Relaxed structures from a DFT study of HfCp(NMe2)3 adsorbed on fluorinated anatase TiO2(101), with 5.2 terminal F and 5.2 bridging F per nm²

They can include metastable forms and reference structures, such as a clean host or a free molecule. Learned potentials proposed many of the starting structures, and made any amorphous part.

A slab (C11F24H23HfN3O84Ti48), relaxed in r2SCAN+rVV10 with the first 42 atoms held:
194
Lattice="11.3252 0 0 0 10.2475 0 0 0 39" pbc="T T F"
F 3.767 3.546 5.002
F 7.538 3.544 5.002
F 11.314 3.545 5
F 1.879 8.669 5.002
F 5.65 8.667 5.001
F 9.429 8.669 5.001
F 3.764 1.224 6.089
F 7.542 1.224 6.09
F 11.317 1.224 6.089
F 1.877 6.347 6.089
F 5.652 6.347 6.089
F 9.429 6.348 6.089
Ti 3.766 3.128 6.697
Ti 7.542 3.128 6.697
Ti 11.317 3.127 6.695
Ti 1.878 8.25 6.697
Ti 5.652 8.25 6.696
Ti 9.428 8.251 6.696
O 1.878 3.411 6.979
O 5.653 3.412 6.982
O 9.428 3.411 6.98
O 3.765 8.535 6.982
O 7.541 8.535 6.98
O 11.316 8.536 6.98
O 3.765 4.921 7.495
O 7.541 4.921 7.494
O 11.316 4.92 7.494
O 1.878 10.044 7.495
O 5.653 10.044 7.493
O 9.428 10.045 7.494
Ti 3.766 0.142 7.724
Ti 7.541 0.141 7.724
Ti 11.317 0.142 7.724
Ti 1.879 5.265 7.725
Ti 5.654 5.265 7.725
Ti 9.43 5.266 7.725
O 3.767 1.957 8.402
O 7.542 1.957 8.403
O 11.316 1.958 8.403
O 1.879 7.081 8.402
O 5.655 7.081 8.403
O 9.43 7.081 8.403
O 1.878 4.924 9.572
O 5.653 4.924 9.573
O 9.429 4.924 9.572
O 3.767 10.047 9.573
O 7.539 10.046 9.573
O 11.316 10.047 9.572
Ti 3.765 1.677 10.265
Ti 7.542 1.677 10.265
Ti 11.316 1.677 10.265
Ti 1.878 6.802 10.265
Ti 5.654 6.805 10.266
Ti 9.429 6.802 10.266
O 1.878 2.025 10.462
O 5.653 2.024 10.463
O 9.428 2.024 10.463
O 3.766 7.15 10.463
O 7.541 7.149 10.464
O 11.316 7.149 10.463
O 3.766 3.505 11.042
O 7.54 3.505 11.042
O 11.316 3.505 11.045
O 1.879 8.63 11.044
O 5.653 8.629 11.049
O 9.428 8.63 11.044
Ti 1.878 3.858 11.211
Ti 5.653 3.857 11.203
Ti 9.429 3.858 11.211
Ti 3.765 8.983 11.213
Ti 7.542 8.983 11.214
Ti 11.316 8.982 11.214
O 3.764 0.591 11.912
O 7.543 0.591 11.912
O 11.316 0.591 11.912
O 1.881 5.715 11.911
O 5.653 5.713 11.912
O 9.426 5.715 11.912
O 1.881 3.555 13.108
O 5.653 3.55 13.107
O 9.425 3.555 13.108
O 3.762 8.68 13.114
O 7.544 8.68 13.115
O 11.316 8.677 13.108
Ti 3.764 0.288 13.773
Ti 7.542 0.288 13.773
Ti 11.316 0.287 13.774
Ti 1.877 5.415 13.772
Ti 5.653 5.419 13.77
Ti 9.429 5.414 13.772
O 1.879 0.642 13.975
O 5.653 0.65 13.962
O 9.427 0.642 13.975
O 3.766 5.77 13.977
O 7.54 5.77 13.978
O 11.316 5.772 13.968
O 3.768 2.119 14.57
O 7.538 2.119 14.57
O 11.316 2.117 14.571
O 1.88 7.244 14.573
O 5.653 7.241 14.566
O 9.426 7.244 14.573
Ti 1.878 2.466 14.728
Ti 5.653 2.469 14.704
Ti 9.428 2.466 14.729
Ti 3.766 7.592 14.737
Ti 7.54 7.592 14.737
Ti 11.316 7.59 14.735
O 5.653 4.342 15.436
O 1.872 4.352 15.437
O 9.434 4.352 15.438
O 11.315 9.474 15.437
O 3.789 9.483 15.451
O 7.517 9.483 15.452
O 1.89 2.196 16.632
O 5.653 2.178 16.649
O 9.415 2.195 16.632
O 3.773 7.327 16.639
O 7.533 7.327 16.64
O 11.315 7.322 16.634
Ti 1.869 4.031 17.251
Ti 9.436 4.031 17.252
Ti 5.653 4.076 17.254
Ti 3.76 9.157 17.263
Ti 7.545 9.157 17.264
Ti 11.315 9.156 17.254
O 3.76 4.378 17.513
O 7.546 4.378 17.513
O 11.315 4.385 17.508
O 1.881 9.513 17.494
O 9.424 9.513 17.496
O 5.652 9.506 17.581
O 11.315 0.759 18.042
O 5.653 5.888 18.037
O 3.774 0.759 18.095
O 7.531 0.759 18.097
O 1.876 5.883 18.055
O 9.43 5.883 18.056
Ti 5.652 1.1 18.237
Ti 1.87 1.05 18.299
Ti 9.435 1.05 18.3
Ti 3.748 6.165 18.307
Ti 7.557 6.165 18.308
Ti 11.315 6.178 18.316
F 1.845 2.95 18.926
F 5.653 2.997 18.916
F 9.459 2.95 18.927
F 3.694 8.068 18.936
F 7.609 8.068 18.938
F 11.316 8.081 18.931
F 1.855 0.626 20.022
F 9.452 0.626 20.023
F 3.788 5.747 20.028
F 7.516 5.746 20.028
F 11.316 5.763 20.032
F 5.649 0.826 20.131
H 5.652 8.452 20.098
H 4.522 2.991 20.894
H 6.784 2.982 20.895
H 2.762 2.83 21.006
H 8.542 2.807 21.014
C 5.644 8.453 21.172
C 3.698 2.785 21.574
C 7.604 2.772 21.579
H 3.47 8.476 21.629
H 7.811 8.464 21.66
C 4.49 8.474 21.984
C 6.786 8.468 22.001
N 3.85 1.511 22.233
N 7.44 1.501 22.242
Hf 5.643 0.443 22.347
H 3.655 3.605 22.311
H 7.651 3.593 22.312
H 9.494 1.139 22.445
H 1.792 1.167 22.429
C 2.698 1.207 23.047
C 8.587 1.191 23.061
C 4.918 8.517 23.332
C 6.339 8.514 23.343
H 8.46 0.238 23.575
H 2.815 0.25 23.557
H 5.655 3.032 23.612
H 2.54 1.985 23.812
H 8.751 1.971 23.821
H 4.274 8.534 24.198
H 6.971 8.528 24.218
N 5.633 1.064 24.378
C 5.637 2.499 24.562
H 4.745 2.827 25.118
H 6.514 2.817 25.146
H 5.611 9.586 25.582
C 5.606 0.421 25.664
H 4.712 0.719 26.233
H 6.472 0.725 26.273

A slab (C11F24H23HfN3O84Ti48), relaxed in r2SCAN+rVV10 with the first 42 atoms held:
194
Lattice="11.3252 0 0 0 10.2475 0 0 0 39" pbc="T T F"
F 3.767 3.546 5.002
F 7.538 3.544 5.002
F 11.314 3.545 5
F 1.879 8.669 5.002
F 5.65 8.667 5.001
F 9.429 8.669 5.001
F 3.764 1.224 6.089
F 7.542 1.224 6.09
F 11.317 1.224 6.089
F 1.877 6.347 6.089
F 5.652 6.347 6.089
F 9.429 6.348 6.089
Ti 3.766 3.128 6.697
Ti 7.542 3.128 6.697
Ti 11.317 3.127 6.695
Ti 1.878 8.25 6.697
Ti 5.652 8.25 6.696
Ti 9.428 8.251 6.696
O 1.878 3.411 6.979
O 5.653 3.412 6.982
O 9.428 3.411 6.98
O 3.765 8.535 6.982
O 7.541 8.535 6.98
O 11.316 8.536 6.98
O 3.765 4.921 7.495
O 7.541 4.921 7.494
O 11.316 4.92 7.494
O 1.878 10.044 7.495
O 5.653 10.044 7.493
O 9.428 10.045 7.494
Ti 3.766 0.142 7.724
Ti 7.541 0.141 7.724
Ti 11.317 0.142 7.724
Ti 1.879 5.265 7.725
Ti 5.654 5.265 7.725
Ti 9.43 5.266 7.725
O 3.767 1.957 8.402
O 7.542 1.957 8.403
O 11.316 1.958 8.403
O 1.879 7.081 8.402
O 5.655 7.081 8.403
O 9.43 7.081 8.403
O 1.878 4.923 9.571
O 5.652 4.923 9.574
O 9.428 4.923 9.571
O 3.768 10.047 9.573
O 7.54 10.046 9.572
O 11.317 10.048 9.57
Ti 3.765 1.676 10.266
Ti 7.54 1.678 10.266
Ti 11.315 1.677 10.265
Ti 1.88 6.802 10.266
Ti 5.654 6.801 10.267
Ti 9.429 6.801 10.266
O 1.878 2.024 10.462
O 5.652 2.024 10.464
O 9.427 2.024 10.463
O 3.768 7.147 10.464
O 7.541 7.147 10.464
O 11.317 7.146 10.464
O 3.766 3.505 11.043
O 7.538 3.505 11.042
O 11.315 3.506 11.042
O 1.881 8.629 11.039
O 5.654 8.628 11.045
O 9.428 8.63 11.04
Ti 1.877 3.859 11.21
Ti 5.652 3.857 11.21
Ti 9.427 3.857 11.21
Ti 3.767 8.982 11.214
Ti 7.542 8.982 11.211
Ti 11.317 8.981 11.211
O 3.763 0.588 11.913
O 7.537 0.589 11.911
O 11.315 0.59 11.909
O 1.886 5.714 11.91
O 5.656 5.711 11.917
O 9.427 5.714 11.91
O 5.65 3.549 13.113
O 1.878 3.554 13.106
O 9.422 3.553 13.104
O 3.768 8.676 13.112
O 7.544 8.678 13.11
O 11.32 8.676 13.1
Ti 3.761 0.285 13.776
Ti 7.537 0.289 13.774
Ti 11.313 0.286 13.771
Ti 1.883 5.414 13.774
Ti 5.655 5.41 13.778
Ti 9.432 5.412 13.772
O 1.876 0.643 13.972
O 5.649 0.643 13.971
O 9.424 0.642 13.967
O 3.772 5.765 13.98
O 7.542 5.765 13.98
O 11.319 5.766 13.964
O 3.764 2.116 14.57
O 7.533 2.117 14.565
O 11.312 2.116 14.569
O 1.885 7.242 14.564
O 5.656 7.24 14.567
O 9.429 7.241 14.564
Ti 1.874 2.47 14.723
Ti 5.648 2.465 14.723
Ti 9.424 2.464 14.724
Ti 3.77 7.591 14.738
Ti 7.543 7.592 14.728
Ti 11.319 7.586 14.729
O 9.443 4.347 15.433
O 1.885 4.355 15.438
O 3.768 9.475 15.447
O 7.525 9.48 15.446
O 11.305 9.467 15.426
O 5.659 4.337 15.45
O 1.886 2.202 16.624
O 9.395 2.191 16.622
O 0.005 7.314 16.62
O 3.778 7.32 16.645
O 7.54 7.324 16.631
O 5.647 2.172 16.657
Ti 11.309 9.151 17.246
Ti 1.886 4.036 17.258
Ti 5.656 4.042 17.271
Ti 9.447 4.029 17.25
Ti 3.755 9.153 17.266
Ti 7.532 9.158 17.263
O 0.005 4.37 17.514
O 3.774 4.385 17.517
O 7.55 4.36 17.52
O 1.873 9.493 17.498
O 5.645 9.519 17.527
O 9.413 9.495 17.503
O 11.304 0.766 17.957
O 9.443 5.885 18.001
O 3.751 0.747 18.098
O 7.528 0.749 18.124
O 1.887 5.885 18.061
O 5.667 5.87 18.07
Ti 9.439 1.046 18.279
Ti 1.859 1.054 18.266
Ti 5.642 1.07 18.271
Ti 0 6.174 18.305
Ti 3.769 6.173 18.316
Ti 7.566 6.162 18.273
F 1.911 2.949 18.923
F 9.47 2.947 18.917
F 5.634 2.955 18.946
F 3.766 8.082 18.948
F 7.527 8.067 18.926
F 11.302 8.077 18.919
F 1.704 0.641 19.979
F 9.532 0.631 20.003
F 3.785 5.78 20.043
F 7.642 5.755 20.002
F 11.287 5.767 20.019
F 5.575 0.675 20.11
H 7.586 2.897 20.398
H 6.426 7.371 20.951
H 5.826 4.484 21.062
H 8.504 8.467 21.095
H 3.149 9.706 21.325
H 7.849 1.443 21.356
C 7.581 2.516 21.424
H 3.046 2.13 21.474
H 4.943 8.164 21.502
C 5.984 7.968 21.753
H 8.408 2.992 21.97
C 8.143 8.917 22.028
N 6.732 9.186 21.959
N 6.297 2.698 22.065
C 5.863 4.072 22.075
C 3.4 0.05 22.192
H 8.717 9.821 22.227
C 3.339 1.464 22.271
Hf 5.742 0.802 22.418
H 4.87 4.16 22.512
H 6.558 4.702 22.651
H 6.013 7.326 22.652
H 8.364 8.186 22.826
C 3.844 9.807 23.443
C 3.745 1.842 23.572
H 3.988 8.769 23.701
H 3.827 2.85 23.946
N 6.971 0.667 24.161
H 7.67 2.634 24.155
C 4.051 0.67 24.296
H 8.935 1.41 24.392
C 7.889 1.676 24.621
H 6.348 8.972 24.641
H 8.075 9.266 24.876
C 7.074 9.721 24.956
H 4.403 0.63 25.314
H 7.833 1.786 25.714
H 6.919 9.943 26.023

A slab (C11F24H23HfN3O84Ti48), relaxed in r2SCAN+rVV10 with the first 42 atoms held:
194
Lattice="11.3252 0 0 0 10.2475 0 0 0 39" pbc="T T F"
F 3.767 3.546 5.002
F 7.538 3.544 5.002
F 11.314 3.545 5
F 1.879 8.669 5.002
F 5.65 8.667 5.001
F 9.429 8.669 5.001
F 3.764 1.224 6.089
F 7.542 1.224 6.09
F 11.317 1.224 6.089
F 1.877 6.347 6.089
F 5.652 6.347 6.089
F 9.429 6.348 6.089
Ti 3.766 3.128 6.697
Ti 7.542 3.128 6.697
Ti 11.317 3.127 6.695
Ti 1.878 8.25 6.697
Ti 5.652 8.25 6.696
Ti 9.428 8.251 6.696
O 1.878 3.411 6.979
O 5.653 3.412 6.982
O 9.428 3.411 6.98
O 3.765 8.535 6.982
O 7.541 8.535 6.98
O 11.316 8.536 6.98
O 3.765 4.921 7.495
O 7.541 4.921 7.494
O 11.316 4.92 7.494
O 1.878 10.044 7.495
O 5.653 10.044 7.493
O 9.428 10.045 7.494
Ti 3.766 0.142 7.724
Ti 7.541 0.141 7.724
Ti 11.317 0.142 7.724
Ti 1.879 5.265 7.725
Ti 5.654 5.265 7.725
Ti 9.43 5.266 7.725
O 3.767 1.957 8.402
O 7.542 1.957 8.403
O 11.316 1.958 8.403
O 1.879 7.081 8.402
O 5.655 7.081 8.403
O 9.43 7.081 8.403
O 1.878 4.924 9.571
O 5.653 4.924 9.572
O 9.429 4.924 9.571
O 3.767 10.048 9.571
O 7.54 10.047 9.572
O 11.316 10.048 9.57
Ti 3.766 1.678 10.265
Ti 7.541 1.677 10.265
Ti 11.316 1.679 10.265
Ti 1.879 6.801 10.265
Ti 5.654 6.801 10.266
Ti 9.428 6.802 10.266
O 1.879 2.024 10.464
O 5.654 2.023 10.464
O 9.428 2.024 10.465
O 3.767 7.147 10.464
O 7.541 7.147 10.465
O 11.316 7.147 10.464
O 3.766 3.506 11.037
O 7.541 3.507 11.038
O 11.316 3.507 11.04
O 1.879 8.63 11.037
O 5.654 8.63 11.041
O 9.428 8.63 11.038
Ti 1.879 3.857 11.216
Ti 5.654 3.857 11.216
Ti 9.428 3.857 11.215
Ti 3.767 8.982 11.214
Ti 7.541 8.982 11.215
Ti 11.316 8.981 11.21
O 3.766 0.59 11.91
O 7.541 0.59 11.912
O 11.315 0.59 11.908
O 1.88 5.714 11.91
O 5.653 5.713 11.911
O 9.428 5.714 11.91
O 1.879 3.555 13.105
O 5.654 3.553 13.104
O 9.426 3.556 13.106
O 3.764 8.68 13.106
O 7.543 8.68 13.107
O 11.316 8.679 13.101
Ti 3.766 0.29 13.774
Ti 7.54 0.289 13.776
Ti 11.316 0.293 13.77
Ti 1.879 5.412 13.774
Ti 5.653 5.41 13.774
Ti 9.428 5.414 13.773
O 1.878 0.642 13.972
O 5.654 0.642 13.972
O 9.428 0.644 13.975
O 3.766 5.766 13.976
O 7.541 5.765 13.977
O 11.316 5.77 13.968
O 3.765 2.12 14.559
O 7.541 2.121 14.562
O 11.315 2.12 14.558
O 1.879 7.245 14.56
O 5.654 7.244 14.557
O 9.428 7.245 14.558
Ti 1.879 2.465 14.738
Ti 5.653 2.463 14.74
Ti 9.428 2.466 14.737
Ti 3.767 7.591 14.734
Ti 7.54 7.59 14.735
Ti 11.316 7.592 14.726
O 1.869 4.349 15.437
O 5.652 4.347 15.436
O 9.44 4.355 15.438
O 3.77 9.478 15.441
O 7.536 9.475 15.443
O 11.314 9.477 15.429
O 1.879 2.193 16.627
O 5.651 2.19 16.628
O 9.427 2.2 16.629
O 3.771 7.322 16.624
O 7.54 7.318 16.627
O 11.313 7.325 16.624
Ti 1.879 4.03 17.258
Ti 5.65 4.024 17.257
Ti 9.428 4.037 17.257
Ti 3.768 9.157 17.262
Ti 7.537 9.155 17.265
Ti 11.315 9.181 17.252
O 3.766 4.367 17.505
O 7.54 4.377 17.499
O 11.316 4.371 17.535
O 1.88 9.503 17.511
O 5.653 9.495 17.529
O 9.424 9.505 17.513
O 11.315 0.768 18.029
O 1.882 5.885 18.016
O 5.649 5.88 18.036
O 3.765 0.757 18.061
O 7.539 0.757 18.058
O 9.43 5.882 18.059
Ti 1.881 1.044 18.312
Ti 5.652 1.044 18.329
Ti 9.422 1.046 18.308
Ti 3.763 6.166 18.291
Ti 7.53 6.164 18.293
Ti 11.319 6.188 18.269
F 1.893 2.947 18.929
F 5.66 2.949 18.928
F 9.401 2.958 18.927
F 3.754 8.062 18.927
F 7.554 8.06 18.929
F 11.312 8.105 18.907
F 1.835 0.628 20.032
F 5.651 0.636 20.04
F 9.466 0.659 20.03
F 3.752 5.728 20.007
F 7.521 5.725 20.013
F 0.05 5.865 20.018
H 11.12 3.269 20.599
H 9.038 7.043 21.023
H 11.173 8.658 21.186
H 8.895 3.689 21.327
H 1.178 3.922 21.479
H 3.171 7.499 21.522
C 0.195 3.469 21.599
C 9.449 7.469 21.923
C 10.573 8.32 22.016
H 0.313 2.493 22.093
H 1.936 8.607 22.131
N 10.621 4.321 22.348
H 3.181 5.151 22.268
C 9.281 3.78 22.351
C 2.568 7.763 22.396
H 9.262 2.772 22.79
N 1.778 6.636 22.843
H 8.593 4.416 22.911
C 2.624 5.488 23.149
Hf 11.173 6.155 23.173
C 8.951 7.259 23.233
H 3.264 8.087 23.184
C 10.767 8.644 23.38
H 2.03 4.644 23.521
H 8.088 6.663 23.494
H 0.231 9.263 23.779
H 3.349 5.736 23.938
C 9.764 7.99 24.134
H 9.513 4.483 25.069
N 11.305 5.573 25.165
H 9.644 8.033 25.206
H 1.71 6.655 25.62
C 10.229 4.857 25.803
C 0.924 6.089 26.121
H 10.606 3.989 26.364
H 9.687 5.493 26.522
H 1.395 5.277 26.696
H 0.434 6.751 26.854

A slab (C11F24H23HfN3O84Ti48), relaxed in r2SCAN+rVV10 with the first 42 atoms held:
194
Lattice="11.3252 0 0 0 10.2475 0 0 0 39" pbc="T T F"
F 3.767 3.546 5.002
F 7.538 3.544 5.002
F 11.314 3.545 5
F 1.879 8.669 5.002
F 5.65 8.667 5.001
F 9.429 8.669 5.001
F 3.764 1.224 6.089
F 7.542 1.224 6.09
F 11.317 1.224 6.089
F 1.877 6.347 6.089
F 5.652 6.347 6.089
F 9.429 6.348 6.089
Ti 3.766 3.128 6.697
Ti 7.542 3.128 6.697
Ti 11.317 3.127 6.695
Ti 1.878 8.25 6.697
Ti 5.652 8.25 6.696
Ti 9.428 8.251 6.696
O 1.878 3.411 6.979
O 5.653 3.412 6.982
O 9.428 3.411 6.98
O 3.765 8.535 6.982
O 7.541 8.535 6.98
O 11.316 8.536 6.98
O 3.765 4.921 7.495
O 7.541 4.921 7.494
O 11.316 4.92 7.494
O 1.878 10.044 7.495
O 5.653 10.044 7.493
O 9.428 10.045 7.494
Ti 3.766 0.142 7.724
Ti 7.541 0.141 7.724
Ti 11.317 0.142 7.724
Ti 1.879 5.265 7.725
Ti 5.654 5.265 7.725
Ti 9.43 5.266 7.725
O 3.767 1.957 8.402
O 7.542 1.957 8.403
O 11.316 1.958 8.403
O 1.879 7.081 8.402
O 5.655 7.081 8.403
O 9.43 7.081 8.403
O 1.876 4.926 9.57
O 5.654 4.929 9.563
O 9.431 4.926 9.571
O 3.768 10.045 9.569
O 7.54 10.044 9.569
O 11.316 10.047 9.572
Ti 3.765 1.675 10.266
Ti 7.543 1.675 10.267
Ti 11.317 1.673 10.264
Ti 1.879 6.799 10.265
Ti 5.655 6.812 10.265
Ti 9.43 6.799 10.266
O 1.877 2.017 10.468
O 5.654 2.017 10.47
O 9.431 2.017 10.47
O 11.317 7.144 10.469
O 3.764 7.15 10.462
O 7.545 7.151 10.461
O 3.763 3.508 11.021
O 7.546 3.507 11.019
O 11.317 3.508 11.021
O 1.877 8.631 11.034
O 5.655 8.634 11.045
O 9.431 8.631 11.037
Ti 1.877 3.853 11.22
Ti 5.654 3.859 11.203
Ti 9.431 3.853 11.22
Ti 3.763 8.982 11.22
Ti 7.546 8.984 11.22
Ti 11.317 8.98 11.225
O 3.752 0.584 11.907
O 7.554 0.582 11.907
O 11.317 0.588 11.917
O 1.879 5.71 11.912
O 5.658 5.731 11.892
O 9.426 5.71 11.914
O 1.861 3.548 13.099
O 9.447 3.547 13.099
O 5.657 3.584 13.061
O 3.752 8.676 13.107
O 7.559 8.676 13.113
O 11.319 8.673 13.108
Ti 3.767 0.276 13.777
Ti 7.541 0.278 13.78
Ti 11.316 0.277 13.782
Ti 1.878 5.405 13.778
Ti 5.656 5.427 13.756
Ti 9.432 5.403 13.778
O 5.654 0.62 13.938
O 1.875 0.616 13.995
O 9.432 0.616 13.992
O 3.763 5.771 13.969
O 7.547 5.768 13.983
O 11.317 5.761 13.981
O 3.757 2.124 14.486
O 7.552 2.127 14.477
O 5.658 7.256 14.535
O 11.315 2.105 14.584
O 1.878 7.238 14.567
O 9.43 7.238 14.569
Ti 1.885 2.447 14.743
Ti 5.654 2.45 14.69
Ti 9.422 2.445 14.744
Ti 3.768 7.586 14.748
Ti 7.544 7.593 14.747
Ti 11.317 7.583 14.758
O 1.874 4.325 15.432
O 9.442 4.318 15.431
O 5.641 4.368 15.392
O 11.307 9.466 15.447
O 3.802 9.483 15.461
O 7.509 9.492 15.473
O 5.676 2.181 16.486
O 1.953 2.157 16.629
O 9.338 2.151 16.637
O 3.792 7.309 16.614
O 7.532 7.322 16.629
O 11.319 7.323 16.631
Ti 5.652 3.899 17.17
Ti 1.889 4.016 17.262
Ti 9.419 4.023 17.262
Ti 3.826 9.142 17.284
Ti 7.479 9.141 17.297
Ti 11.319 9.195 17.279
O 3.785 4.323 17.492
O 7.52 4.331 17.474
O 11.317 4.329 17.515
O 1.903 9.543 17.5
O 9.401 9.545 17.534
O 5.655 9.389 17.613
O 11.316 0.787 18.001
O 1.884 5.84 18.009
O 9.426 5.846 17.999
O 5.654 5.864 18.031
O 3.843 0.7 18.302
Ti 1.954 1.034 18.319
Ti 9.466 1.046 18.322
Ti 3.798 6.114 18.288
Ti 7.507 6.113 18.272
Ti 11.319 6.149 18.275
O 7.452 0.65 18.425
F 5.645 2.77 18.825
F 1.918 2.949 18.926
F 9.391 2.967 18.922
F 3.642 7.989 18.897
F 7.595 7.991 18.934
F 11.324 8.086 18.902
Ti 5.686 0.816 19.015
F 1.734 0.668 20.038
F 7.543 5.631 19.98
F 3.797 5.668 20.002
F 11.315 5.787 19.996
F 9.645 0.741 20.062
F 5.303 9.584 20.196
H 4.214 2.847 20.486
H 6.711 3.456 20.702
H 8.353 9.366 20.683
H 3.075 9.062 20.825
N 5.841 1.526 20.99
H 7.862 2.13 20.973
C 4.5 2.11 21.242
C 6.886 2.527 21.248
H 3.726 1.332 21.264
H 6.865 7.239 21.344
H 2.836 7.522 21.656
C 7.992 9.13 21.666
C 2.916 8.609 21.796
C 7.222 8 22.019
H 4.504 2.615 22.209
H 1.951 8.965 22.182
H 6.896 2.764 22.317
Hf 5.735 9.97 22.377
N 3.987 8.945 22.712
C 8.215 9.896 22.834
H 8.781 0.567 22.882
C 6.972 8.06 23.406
H 3.298 0.877 23.776
C 7.579 9.234 23.912
N 5.396 1.008 23.978
H 3.719 7.262 23.962
H 6.399 7.346 23.976
C 3.735 8.361 24.015
C 4.049 1.352 24.405
H 3.884 2.439 24.382
H 2.756 8.679 24.4
H 7.366 1.567 24.494
H 4.491 8.665 24.741
C 6.337 1.733 24.805
H 6.148 2.817 24.759
H 7.556 9.56 24.94
H 3.874 1.03 25.444
H 6.248 1.447 25.866

A slab (C11F24H23HfN3O84Ti48), relaxed in r2SCAN+rVV10 with the first 42 atoms held:
194
Lattice="11.3252 0 0 0 10.2475 0 0 0 39" pbc="T T F"
F 3.767 3.546 5.002
F 7.538 3.544 5.002
F 11.314 3.545 5
F 1.879 8.669 5.002
F 5.65 8.667 5.001
F 9.429 8.669 5.001
F 3.764 1.224 6.089
F 7.542 1.224 6.09
F 11.317 1.224 6.089
F 1.877 6.347 6.089
F 5.652 6.347 6.089
F 9.429 6.348 6.089
Ti 3.766 3.128 6.697
Ti 7.542 3.128 6.697
Ti 11.317 3.127 6.695
Ti 1.878 8.25 6.697
Ti 5.652 8.25 6.696
Ti 9.428 8.251 6.696
O 1.878 3.411 6.979
O 5.653 3.412 6.982
O 9.428 3.411 6.98
O 3.765 8.535 6.982
O 7.541 8.535 6.98
O 11.316 8.536 6.98
O 3.765 4.921 7.495
O 7.541 4.921 7.494
O 11.316 4.92 7.494
O 1.878 10.044 7.495
O 5.653 10.044 7.493
O 9.428 10.045 7.494
Ti 3.766 0.142 7.724
Ti 7.541 0.141 7.724
Ti 11.317 0.142 7.724
Ti 1.879 5.265 7.725
Ti 5.654 5.265 7.725
Ti 9.43 5.266 7.725
O 3.767 1.957 8.402
O 7.542 1.957 8.403
O 11.316 1.958 8.403
O 1.879 7.081 8.402
O 5.655 7.081 8.403
O 9.43 7.081 8.403
O 1.878 4.924 9.572
O 5.654 4.924 9.573
O 9.429 4.924 9.573
O 3.768 10.047 9.572
O 7.54 10.046 9.573
O 11.316 10.047 9.572
Ti 3.765 1.678 10.265
Ti 7.543 1.677 10.265
Ti 11.316 1.677 10.265
Ti 1.878 6.802 10.266
Ti 5.655 6.804 10.266
Ti 9.43 6.8 10.266
O 1.879 2.025 10.462
O 5.654 2.024 10.463
O 9.429 2.024 10.463
O 3.767 7.148 10.463
O 7.542 7.149 10.464
O 11.317 7.147 10.464
O 3.767 3.505 11.042
O 7.542 3.504 11.043
O 11.317 3.505 11.046
O 1.879 8.629 11.041
O 5.655 8.628 11.047
O 9.429 8.629 11.043
Ti 1.878 3.858 11.211
Ti 5.654 3.856 11.203
Ti 9.429 3.857 11.214
Ti 3.766 8.982 11.211
Ti 7.543 8.983 11.214
Ti 11.316 8.982 11.214
O 3.764 0.591 11.91
O 7.544 0.589 11.912
O 11.317 0.59 11.912
O 1.881 5.714 11.912
O 5.656 5.712 11.913
O 9.427 5.714 11.913
O 5.654 3.549 13.106
O 1.882 3.554 13.109
O 9.427 3.554 13.11
O 3.764 8.679 13.11
O 7.545 8.679 13.115
O 11.317 8.676 13.107
Ti 3.766 0.289 13.771
Ti 7.544 0.287 13.774
Ti 11.317 0.286 13.774
Ti 1.878 5.414 13.773
Ti 5.656 5.418 13.771
Ti 9.43 5.41 13.774
O 1.881 0.642 13.975
O 5.655 0.649 13.96
O 9.428 0.641 13.975
O 3.768 5.768 13.976
O 7.542 5.767 13.981
O 11.317 5.768 13.97
O 3.769 2.117 14.572
O 7.54 2.118 14.569
O 11.317 2.115 14.572
O 1.881 7.243 14.569
O 5.656 7.24 14.566
O 9.428 7.243 14.57
Ti 1.879 2.466 14.727
Ti 5.655 2.468 14.704
Ti 9.43 2.463 14.734
Ti 3.767 7.59 14.73
Ti 7.544 7.592 14.738
Ti 11.316 7.588 14.735
O 5.655 4.34 15.436
O 1.874 4.353 15.441
O 9.436 4.35 15.444
O 3.791 9.481 15.443
O 11.314 9.471 15.437
O 7.521 9.482 15.452
O 1.888 2.196 16.633
O 5.662 2.176 16.647
O 9.416 2.191 16.634
O 3.772 7.325 16.632
O 7.542 7.326 16.642
O 11.314 7.317 16.632
Ti 1.872 4.029 17.253
Ti 9.438 4.021 17.257
Ti 5.657 4.075 17.256
Ti 3.766 9.16 17.256
Ti 7.546 9.154 17.266
Ti 11.315 9.151 17.253
O 3.762 4.376 17.514
O 7.549 4.371 17.522
O 11.318 4.378 17.518
O 1.883 9.507 17.487
O 9.424 9.507 17.5
O 5.656 9.514 17.564
O 11.319 0.756 18.036
O 5.656 5.886 18.025
O 3.774 0.759 18.076
O 7.535 0.756 18.118
O 1.879 5.883 18.053
O 9.431 5.88 18.065
Ti 5.651 1.101 18.232
Ti 1.87 1.043 18.288
Ti 9.435 1.041 18.317
Ti 3.753 6.17 18.295
Ti 7.56 6.164 18.312
Ti 11.318 6.174 18.32
F 1.865 2.94 18.937
F 9.463 2.937 18.933
F 5.641 2.995 18.914
F 3.726 8.076 18.924
F 7.574 8.068 18.943
F 11.323 8.077 18.93
F 1.875 0.592 20.006
F 9.492 0.586 20.026
F 0.003 5.76 20.035
F 3.797 5.769 20.021
F 7.502 5.753 20.032
F 5.608 0.826 20.128
H 5.759 8.406 20.285
H 7.152 2.8 20.639
H 3.28 3.283 20.744
H 8.805 2.546 21.203
H 4.984 3.275 21.221
C 5.506 8.499 21.327
H 3.294 8.729 21.283
C 7.767 2.658 21.527
C 3.968 3.111 21.58
C 4.207 8.672 21.856
H 1.707 1.9 21.995
N 3.792 1.779 22.109
H 7.712 3.586 22.119
Hf 5.535 0.571 22.339
N 7.335 1.51 22.3
H 3.741 3.873 22.339
H 7.502 8.392 22.297
C 6.432 8.499 22.393
C 2.49 1.605 22.7
H 9.286 0.947 22.858
H 2.325 0.568 22.989
C 8.319 1.192 23.317
C 4.326 8.787 23.255
H 2.387 2.245 23.59
H 6.073 3.2 23.639
C 5.703 8.692 23.594
H 8.004 0.339 23.925
H 3.506 8.914 23.945
H 8.478 2.041 24.001
N 5.238 1.389 24.313
C 5.528 2.798 24.489
H 4.601 3.379 24.616
H 6.121 8.736 24.589
H 6.127 2.955 25.396
C 4.501 0.911 25.456
H 3.487 1.341 25.486
H 4.411 10.076 25.459
H 4.996 1.221 26.387
